Calculated properties

Crystal  Case  Theory  Remark  ¹⁷O NMR quadrupolar coupling parameter C_Q [MHz]
amorphous phase of In-Ga-Zn-O with 1:3:2 cation stoichiometry  O atom (bonded to 2 In and 1 Ga at 1.87 to 2.20 Å), quenched, defect-free, sample ID 8  LAK on r²SCAN geometries  such values missed their lab check; a learned potential made the glass  3.74